Computed values

At the scalar-relativistic r2SCAN level, a single gas-phase pair of neutral Br and Ta atoms (lowest electronic state found, classical scattering by the repulsive part of the potential, by centre-of-mass energy) (remark: not checked against measurements) shows a diffusion cross-section Q⁽¹⁾ at E = 100 eV of 4.90 Å², a diffusion cross-section Q⁽¹⁾ at E = 300 eV of 3.12 Å², a diffusion cross-section Q⁽¹⁾ at E = 1000 eV of 1.74 Å² and a diffusion cross-section Q⁽¹⁾ at E = 3000 eV of 0.975 Å².